Q: What does r2SCAN+rVV10 give for one HF molecule on free-standing monolayer 1H-MoS2 with one Mo vacancy (in its physisorption well)?
A: The largest shift in position of a sheet atom is 0.18 Å and the total magnetization is 0.00 μB.

Q: What does LDA on r2SCAN+rVV10 geometries give for an isolated TiO2(100) slab of 12 cation layers cleaved from bulk anatase (I41/amd) (unpassivated) (remark: not checked against measurements; these methods wrongly put other TiO2 phases below rutile)?
A: The relative energy E_rel (bulk P42/mnm rutile = 0) is 136.1 meV per cation and the relative energy of the corresponding bulk phase (bulk rutile, P42/mnm, taken as zero) is -35.8 meV per cation.

Q: What does r2SCAN+rVV10 give for a periodic (100) heterostructure of rutile-structured TiO2 and HfO2 (stacking: 3/1 cation planes, applied stress: none, space group: P2) (remark: not checked against measurements)?
A: The mean Ti–X distance (X = bonded atom) is 1.956 Å, the shortest Ti bond length is 1.884 Å, the effective coordination number (ECoN) of Ti is 5.7, the maximum atomic displacement of Ti relative to its ideal position is 0.14 Å, the mean Hf–X distance (X = bonded atom) is 2.060 Å and the shortest Hf bond length is 2.044 Å.

Task: estimate the ωB97M-V//ωB97X-D3(BJ) result for the gas-phase dissociative ionization e⁻ + YCl3(NHMe2) → YCl2(NHMe2)⁺ + Cl + 2 e⁻ (remark: not checked against measurements).
Answer: thermodynamic threshold (T = 0 K) 11.15 eV

Q: What does PBEsol give for Zr at the Si position in CoSi (space group P2_13) (remark: not checked against measurements)?
A: The ΔEf relative to the most stable Zr site (Co-rich limit set by E_f = 0 for a native defect) is 0.00 eV, the ΔEf relative to the most stable Zr site (Si-rich limit set by E_f = 0 for a native defect) is 0.09 eV and the formation energy above that of the most favorable Zr site, for chemical potentials at the middle of their allowed range is 0.00 eV.

Q: What does RPBE on rescaled r2SCAN geometries give for F trapped at a vacancy of N in HfN (space group Fm-3m) (F coordinated by 6 Hf, vacancy formation energy included, F from HF releasing H2, removed N referenced to elemental N) (remark: not checked against measurements)?
A: The heat of solution without zero-point correction is 3.68 eV and the solution energy with zero-point vibrational energy (ZPVE) evaluated at the r2SCAN level is 3.60 eV.

Q: What does r2SCAN+rVV10 on rescaled rev-vdW-DF2 geometries give for one Pt atom filling a single Ru vacancy in the uppermost plane of the Al/Ru-terminated RuAl (110) facet (remark: the same calculation in rev-vdW-DF2 missed its lab check on pure metals; the slab may have a lower magnetic state)?
A: The ΔE_sub (Pt from Pt(s), Ru to Ru(s)) is -1.78 eV and the solute segregation energy (zero at the corresponding site 4.2 Å deep, negative where this site is more stable) is -0.32 eV.

Task: estimate the ωB97M-V//ωB97X-D3(BJ) result for IrHCl⁻(g) → IrCl(g) + H⁻(g) (remark: not checked against measurements).
Answer: reaction energy for dissociation at 0 K 4.79 eV